Simulation summary

crystal; system; theory; remark; ¹⁷O quadrupolar coupling constant C_Q [MHz]
low-density a-InGaZnO4 (ρ = 5.24 g/cm³); "O atom (bonded to 2 Ga and 1 Zn; 3.83 Å from the defect) at interstitial H (charge +1; as a hydroxyl; nearest metals Ga at 2.4 Å, Ga at 2.5 Å, Zn at 2.9 Å, Zn at 3.1 Å and Ga at 3.2 Å)"; HSE06 on r²SCAN geometries; "such values missed their lab check; a learned potential made the glass; the sign means little, as η is near 1"; 4.55